Calculated properties

With r2SCAN meta-GGA, we obtain for BaNd2FeS5 (I4/mcm) a pressure coefficient of the highest-frequency mode of 15.6 cm-1/GPa, a Grüneisen constant of the highest-frequency vibration of 2.39, a lowest mode Grüneisen parameter γ_i, excluding modes below 50 cm-1 of 0.7 and a modulus of volume elasticity of 67 GPa.
Calculations on GaSe2 (P1) with r2SCAN meta-GGA yield an index of refraction (polarization at polar angle 42° from z, azimuth 33° from x) of 2.518, an index of refraction (polarization at polar angle 78° from z, azimuth 137° from x) of 2.715 and an index of refraction (polarization at polar angle 50° from z, azimuth −123° from x) of 3.463.
With r²SCAN+U, we obtain for Co2O3 (Pbca) (at T = 300 K) a grain-interior phonon thermal conductivity parallel to a at 100 nm grain size of 30 W m⁻¹ K⁻¹, a grain-interior phonon thermal conductivity parallel to b at 100 nm grain size of 29 W m⁻¹ K⁻¹ and a lattice thermal conductivity κ_L of an individual 100 nm crystallite along the c axis of 18 W m⁻¹ K⁻¹.
Calculations on mobile holes (h⁺) in Sc2Se2S (C2/m) with HSE06 + SOC yield a Seebeck coefficient at 300 K and a carrier concentration of 1e+18 cm⁻³ of 440 μV K⁻¹, a Seebeck coefficient at 300 K and a carrier concentration of 1e+19 cm⁻³ of 250 μV K⁻¹, a Seebeck coefficient at 300 K and a carrier concentration of 1e+20 cm⁻³ of 96 μV K⁻¹ and a Seebeck coefficient at 300 K and a carrier concentration of 1e+21 cm⁻³ of 30 μV K⁻¹.